tetragonal AuV₈ (space group I4/mmm), -1% [001] uniaxial strain / r2SCAN / mean transverse strain ε_trans: 0.347 %
ZnGa3 (space group P4/mmm), +1% uniaxial strain along [110] / r2SCAN / mean transverse strain ε_trans: -0.260 %
trigonal VTi₃S₃Se₅ (space group P3m1), -1.5% [11̄00] uniaxial strain / rev-vdW-DF2 / mean transverse strain ε_trans: 0.415 %
trigonal AlAgS₂ (space group P3m1), -1% [112̄0] uniaxial strain / HSE06 / mean transverse strain ε_trans: 0.257 %